Calculated properties

At the r²SCAN + T-matrix level, an Y atom occupying a Sn lattice site (Y_{Sn}) in cassiterite (SnO2) (defect charge of -1) (remark: not checked against measurements; the defect's scattering is probably a little low; a weak resonance can come from the cell's size) shows a phonon frequency at the scattering resonance of 2.4 THz.

According to r²SCAN+rVV10, the polar Pca2₁ phase of ZrO2 with 3.12 cat.% Ca and compensating vacancies on 1.56% of O sites ((001) film with ε_xx = ε_yy = -3% in the film plane, one Zr31CaO63 SQS supercell, homogeneous reversal, former spacer layers carrying the polarization afterwards and former polar layers acting as spacers) (remark: this method missed its lab check; real films switch at far lower fields) has an ideal coercive field from the steepest point of the switching energy profile, forward of 10.6 MV/cm and an intrinsic E_c from the steepest slope of the path (backward) of 7.4 MV/cm.

According to HISS, oxygen interstitial defect in a-Ga-Zn-O, Ga/Zn = 1/5 (site hosting a peroxo group at defect charge 0, each O bound to two Zn (2.03, 2.04 Å for one and 1.90, 2.16 Å for the other), Fermi level at the bottom of the conduction band, with respect to 1/2 O2) (remark: a learned potential made the glass; not checked against measurements, and a related check on crystals missed; a single hole may be bound too weakly; one site in one model) has a ΔE_f (charge -1) of -0.85 eV.

According to RPBE, Si substituting for Ni at the metastable form of the coincidence interface of Si-terminated NiSi2(111) with O-terminated α-quartz SiO2(0001) (SiO2 strained 2.4% and 2.4% to fit a 7:4 surface-cell match at 19.1°, antisite density one per 0.88 nm²) (remark: not checked against measurements; an idealized interface, with no sites tried inside the SiO2; the partner has distorted; the clean interface may be only metastable) has a segregation energy at the most stable site, relative to a substitutional site in bulk NiSi2 (negative = favorable segregation) of -2.29 eV.

At the r²SCAN+rVV10 level, a near-interface Si dangling bond backed by three O, SiO2 on Si0.75Ge0.25(001) strained to Si (3.6 Å into the amorphous SiO2 from interface 2, total charge 0, reaction: Si-F + H2O → Si-OH + HF) (remark: one path at one site in one model; not checked against measurements) shows an initial-state energy relative to the isolated neutral passivated site and gas-phase H2O of -0.44 eV and an energy of the transition state with respect to a lone neutral passivated site and a free H2O molecule of 0.82 eV.

According to HSE06//r²SCAN+rVV10, the reaction H(g) → H(surface) on H-covered InP(110) at a coverage of 12.2 H atoms/nm², starting from the clean surface (periodic surface cell, 1.47 nm² in area) (remark: r2SCAN+rVV10 missed its lab check on metals; a rebuilt layer, which a real surface needn't reach) has a mean reaction energy between zero coverage and this coverage of -2.31 eV.

At the r²SCAN+rVV10//rev-vdW-DF2 level, the reaction MoCl* → Mo* + Cl* on Mo(321) precovered with 7.2 Cl per nm² (slab area 1.11 × 10⁻¹⁴ cm² per cell) (remark: the same calculation in rev-vdW-DF2 missed its lab check on clean surfaces' barriers; the layer rearranges into a higher form than its reference, and a lower one may exist; an adsorbed state may be short-lived; the barrier may be far too high, as the path may not begin at the reactant's lowest pose; the saddle has no imaginary mode on a rigid slab) shows an activation energy (E_a) relative to the adsorbed reactant state of 1.07 eV.

At the rev-vdW-DF2//r²SCAN+rVV10 level, the etch step (*O)2Si(OH)2 + HI(g) → (*O)2SiI(OH) + H2O(g) (HI replacing OH) on hydroxylated α-quartz SiO2(0001) with 9.7 geminal silanols per nm² (periodic surface cell, 1.44 nm² in area) (remark: not checked against measurements) shows an adsorption energy before reaction (negative if bound) of -0.20 eV, a ΔE (separated reactants → separated products) of 0.72 eV, a ΔE from separated reactants to adsorbed products, prior to desorption of 0.19 eV and a desorption energy of the volatile product of 0.52 eV.

At the PBEsol level, perovskite BaTiO3 with 2 Ti replaced by Zr in a supercell of 8 formula units (solid solution modeled by a single SQS, zero applied stress, Cm space group, a ≤ b ≤ c in pseudocubic notation) (remark: not checked against measurements; includes local shifts around the defects) shows an average polar displacement of Ti along a of 0.078 Å, a b component of the average Ti polar displacement of 0.078 Å and an average polar shift of Ti in the c direction of 0.179 Å.

According to r²SCAN+rVV10, one H2 molecule in glassy Al3O3N (transition state, bottleneck of one cell, ring atoms: 4 Al, 1 N and 3 O, center to nearest atom of unperturbed glass: 0.94 Å, shortest contact: 1.60 Å for H–O) (remark: a learned potential made the glass; bonds of the glass change; for the intact gas, which may also react with the glass) has a largest harmonic wavenumber of the guest species with the host immobilized of 4040 1/cm, a 2nd highest harmonic eigenfrequency of the guest with the glass immobilised of 1340 1/cm, a guest harm. vib. freq. (3rd highest, glass fixed) of 1160 1/cm, a 4th highest guest harmonic frequency in the frozen-host approximation of 820 1/cm and a 5th highest guest harmonic frequency in the frozen-host approximation of 610 1/cm.

At the PBEsol on HSE06 geometries level, a Si vacancy defect (Vac_{Si}) in tetragonal HfSiO4 (I41/amd) (charge +1, spin 3/2, about Cs symmetry, nucleus: Si with 4 O at 1.63 Å, 3.69 Å from the atom with the most spin) (remark: this charge is never the stable one; a lower, rearranged state exists; the state is in doubt; the ground state is unsure; the isotropic part lacks core polarization) shows a ²⁹Si isotropic hyperfine coupling constant of -8.60 MHz and a ²⁹Si anisotropic hyperfine parameter b (with A∥ = a + 2b) of -1.13 MHz.

According to r²SCAN, an O atom (of a hydroxyl; neighbours In at 2.15 Å (which has 5 O), In at 2.19 Å (6 O); H at 0.972 Å; 0.97 Å from the defect) at interstitial H (charge +1; as a hydroxyl; nearest metals Zn at 2.6 Å, In at 2.6 Å, In at 2.7 Å, Ga at 3.4 Å and Ga at 3.4 Å) in a-InGaZnO4 (cooling rate 270 K/ps) (remark: not checked against measurements; a learned potential made the glass; without the cell's charged background, about 0.2 eV higher per unit of positive charge; with the core hole its sign may differ) has an initial-state ΔBE(O 1s) vs. the O mean in the defect-free film of 1.03 eV and an initial-state O 1s core-level binding energy shift relative to the same atom in the defect-free structure of 1.54 eV.

According to PBE0-D3(BJ)//ωB97X-D3(BJ), the gas-phase dissociative ionization e⁻ + IrOBr2 → IrBr2 + O⁺ + 2 e⁻ (remark: not checked against measurements) has a reaction threshold energy from thermochemistry at 0 K of 18.10 eV.

According to DD-r²SCAN + one-dimensional multiphonon theory with HSE06 coupling, a Ga-on-N antisite defect (Ga_{N}) in wurtzite GaN (μ_tot(q = +4) = 0 μB, μ_tot(q = +3) = 1 μB) (remark: one charge is never the lowest (negative U); from an extrapolated curve; other routes probably dominate; such values missed their lab check badly, and real capture can be far faster) has an electron capture cross section by direct multiphonon emission at 300 K for the defect in charge state +4 of 9.1e-24 cm².

According to r²SCAN, a Zn atom (neighbours O at 1.97, 1.97 and 2.07 Å; H at 1.61 Å; nearest metal Zn at 2.63 Å; 1.61 Å from the defect) at interstitial H (charge -1; as H on metal; nearest metals Zn at 1.6 Å, Zn at 1.7 Å, In at 2.7 Å, Zn at 2.7 Å and In at 2.8 Å) in a-InZnO (In:Zn = 1:3) (remark: not checked against measurements; a learned potential made the glass; usually not the lowest form at this charge; without the cell's charged background, about 0.2 eV higher per unit of positive charge; with the core hole its sign may differ) has an initial-state ΔBE(Zn 1s) vs. the Zn mean in the defect-free film of 0.67 eV and an initial-state Zn 1s core-level binding energy shift relative to the same atom in the defect-free structure of 0.08 eV.

According to RPBE//rev-vdW-DF2, the reaction Al(CH3)(Cp)* → Al(Cp)* + CH3* on Al-terminated RuAl(100) (remark: this method puts whole depositions too far uphill) has a reaction energy with each species adsorbed separately of -0.12 eV.

According to LDA, a (111) superlattice composed of the perovskites SrTiO3 and LaScO3 (alternating blocks of 2 and 2 cation layers, unstressed cell, SG P1) (remark: not checked against measurements) has a computed VBM–CBM gap of 2.84 eV.

At the r²SCAN level, interstitial H in zinc-blende SiGe (F-43m) (an ordered alloy, charge -1, C3v symmetry, local vibrational mode: the 2nd highest of 3, a bend or wag of H across its bond to Si, 2-fold degenerate) shows a fraction of the mode's kinetic energy localized on the defect's H atom of 0.98.

According to B2GP-PLYP-D3(BJ)//ωB97X-D3(BJ), the gas-phase dissociative electron attachment e⁻ + Rh(hfac)(CO)2 → Rh(hfac)(CO)⁻ + CO (hfac: hexafluoroacetylacetonato) (remark: not checked against measurements) has a reaction threshold energy from thermochemistry at 0 K of -0.17 eV.

At the r²SCAN+rVV10//rev-vdW-DF2 level, the surface reaction CH2CNHCH_ads → CH2CNHC_ads + H_ads on CoSi(100), Co/Si termination (remark: the same calculation in rev-vdW-DF2 missed its lab check; the slab's lower magnetic state isn't used) shows an activation energy (E_a) relative to the adsorbed reactant state of 0.80 eV.

At the optB88-vdW//rev-vdW-DF2 level, the reaction Mo(C6H6)* → Mo(cyclo[CCHCHCHCHCH])* + H* on Si-terminated tetragonal MoSi2(112) precovered with 9.7 Si per nm² (slab area 1.24 × 10⁻¹⁴ cm² per cell) (remark: the same calculation in rev-vdW-DF2 missed its lab check on clean surfaces' barriers; the surface itself rearranges; the layer rearranges into a lower form than its reference; the layer has a lower arrangement that the search missed; the barrier may be far too high, as the path may not begin at the reactant's lowest pose; counts from the reactant's rearranged layer; the top may be too high, as its layer is in a higher form than the reactant's; the barrier may be too low, as DFT didn't follow the whole path) shows an activation energy (E_a) relative to the adsorbed reactant state of 2.57 eV and a reverse activation energy relative to the separately adsorbed products of 2.18 eV.

According to r²SCAN, O interstitial in amorphous In-Ga-Zn-O (In:Ga:Zn = 4:1:1) (at a site where it rests at charge 0 as a peroxide ion, with O bonded to Ga at 1.89 Å, In at 2.26 Å, and O bonded to Zn at 1.98 Å, In at 2.21 Å, Ga at 2.21 Å) (remark: a learned potential made the glass; not checked against measurements, and a related check on crystals missed; one site in one model; includes a lasting rearrangement of the glass) has a (0/−2) CTL above the VBM of 0.45 eV.

According to B2GP-PLYP-D3(BJ)//ωB97X-D3(BJ), the gas-phase dissociative ionization e⁻ + MgMe(OH) → Mg(OH) + CH3⁺ + 2 e⁻ (remark: not checked against measurements) has a reaction threshold energy from thermochemistry at 0 K of 12.42 eV.

At the HSE06-D3(BJ)//r²SCAN+rVV10 level, the etch step (*N)3Si(NH2) + HCl(g) → (*N)3SiCl + NH3(g) (HCl replacing NH2) on amorphous Si3N4 with 4.3 NH2 and 4.3 NH per nm² (at the Si that starts bonded to N at 1.73, N at 1.73, N at 1.79 and N at 1.79 Å, whose 1.73 Å bond breaks, 1.16 nm² cell) (remark: one patch of a glass that a learned potential made; one site of one small amorphous model; the saddle covers only a later part of the step; the surface is metastable, as it has a lower form) shows a computed thin-slab energy gap at the reaction saddle point, taking surface states into account of 4.55 eV.

At the HSE06-D3(BJ)//r²SCAN+rVV10 level, the reaction SiCl2(g) + H* → SiHCl2* (insertion in a surface bond) at a surface Si atom on H-passivated Si(001)-(2×1) with −1.5% biaxial in-plane strain (slab model with a 2.29 nm² lateral cell) (remark: not checked against measurements) shows an activation energy from the adsorbed state of 0.71 eV, an E_TS relative to separated reactants of -0.20 eV, a backward reaction barrier of 1.97 eV and an E_a,overall (largest energy increase from any state to a later one) of 0.71 eV.

According to LDA on r²SCAN+rVV10 geometries, the 180° domain wall on (010) in polar orthorhombic (Pca21) HfO2 (with the tetragonal pattern reversed and the polar layers in register, which is locally Pbca, strained across the polar axis by +3% along a and 0% along b) (remark: not checked against measurements) has a γ_DW of -17.5 mJ/m² and a wall-migration barrier for the entire wall advancing one step, each O staying in its own cation tetrahedron of 740.5 mJ/m².

According to r²SCAN, cubic Cu (Fm-3m) (uniaxial strain ε_zz, z ⊥ (111), ε_xx = ε_yy = ε_xy = 0) has an initial uniaxial-strain modulus of 285 GPa.

At the transition-state theory on CCSD(T)//PBE0-D3(BJ) level, the gas-phase reaction Mg(EtCp)2 + H2O → Mg(EtCp)(OH) + EtCpH (remark: not checked against measurements; the saddle lies below the separated products; the barrier from the reactants' complex may be much higher) shows a log10 of the pseudo-first-order rate coefficient (s⁻¹) at 200 °C under 100 Pa of the co-reactant of 0.1, a log10 of the pseudo-first-order rate coefficient (s⁻¹) at 300 °C under 100 Pa of the co-reactant of 0.5 and a log10 of the pseudo-first-order rate coefficient (s⁻¹) at 400 °C under 100 Pa of the co-reactant of 0.9.

According to PBE0-D3(BJ)//ωB97X-D3(BJ), the gas-phase electron-impact dissociative ionization B(CF3)Cl2 + e⁻ → Cl⁺ + B(CF3)Cl + 2e⁻ (remark: not checked against measurements) has a reaction threshold energy from thermochemistry at 0 K of 18.15 eV.

According to LDA on r²SCAN+rVV10 geometries, a polar o-phase (Pca21) ZrO2 (011) film with 8 layers of metal ions and vacuum on both sides (polar axis along c, 3 H2O adsorbed on each surface per 38 Å² cell) (remark: not checked against measurements) has a ΔE_bulk of the parent phase relative to the m-phase (P21/c) of 40.1 meV per cation.

At the rev-vdW-DF2 level, an ordered monolayer of the carboxylic acid C13H26O2 (R-COOH → RCOO* + H*, R = dodecyl, H* on a surface anion) on bare (0001) surface of α-Al2O3 (surface density 3.41 molecules per nm², 2 in each cell) (remark: this kind of calculation missed its lab check) shows a molecular layer thickness, taken as the vertical distance from the uncoated surface's top atom to the layer's top atom, H not counted of 12.1 Å.

At the harmonic transition-state theory on RPBE//rev-vdW-DF2 level, the reaction CH3NC(CH3)(O)NCH3* → Me-amd* + O* on Ru(10-15) (Me-amd: N,N'-dimethylacetamidinate) shows a log10 k_f(200 °C) in s⁻¹ of 9.5, a log10 k_f(300 °C) in s⁻¹ of 10.2, a log10 k_f(400 °C) in s⁻¹ of 10.7 and a log10 of the reverse rate coefficient in s⁻¹ per surface site at 300 °C, for unit coverages of the reacting species of -11.5.